Crystal & Symmetry & System & Theory & Result \\
\hline
cubic hafnium oxysulfide (HfOS) & P213, #198 & - & PBE0@PBE & theoretical min. direct gap 5.571 eV \\
skutterudite cobalt triarsenide & - & neutral vacant As site (VAs), 32-atom simulation cell & DFT (PBE) & average outward displacement of the defect's nearest neighbors 0.050 Å; largest displacement magnitude among host-lattice atoms 0.424 Å \\